DFT results

Rb4BeBr6 (Cm) by r²SCAN+rVV10 → m_e* (DOS) 0.39 m_e, effective DOS N_c (T = 300 K) 6e+18 cm^-3, CB1–CB2 separation 1.75 eV, effective mass of holes 9.1 m_e, valence-band density-of-states effective mass 13 m_e, N_v at 300 K 1.2e+21 cm^-3